First-principles data

r²SCAN predicts that Ag3AuZn (C2/m, no. 12) has a DOS(EF) (with SOC) of 0.26 per eV per atom.